| Crystal | System | Method | Remark | net Ru deposition per ALD cycle at 300 °C [atoms/nm²] |
|---|---|---|---|---|
| thermal ALD of Ru on Ru(0001) from [RuCl2(CO)3]2, then N2H4 | doses: 10 Pa for 2 s then 100 Pa for 10 s, with 5 s purges | a mean-field microkinetic model on r2SCAN+rVV10//rev-vdW-DF2 (worse than guessing on published processes) | this model missed its lab check; depends on steps whose barriers are unknown; the model has no sink for the precursor's carbon, so any that stays limits growth; self-limited growth | 0.25 |